Task: estimate the r2SCAN result for BaEuAg$_2$S$_2$F$_2$ in P4mm.
Answer: absorption cross section per unit volume of a small sphere in water from 400 to 700 nm 2.3 μm²/μm³ and absorption cross section per unit volume of a small sphere in water from 700 to 1350 nm 1.6 μm²/μm³

Task: estimate the r2SCAN result for SrAl$_3$(BO$_3$)$_4$ in R32.
Answer: ab-plane hole mass 5.5 m₀ and hole effective mass along [001] 5.4 m₀

Task: estimate the r2SCAN result for Zr$_6$PdP$_2$ in P$\bar{6}$2m.
Answer: CIELAB lightness L* 80, a* (CIELAB colour) -1, yellowness (b*) 5 and chroma C* 5

Q: What does r2SCAN+U give for K$_2$TlNpBr$_6$ in P2$_1$/c?
A: The V/N is 37.6 Å³/atom.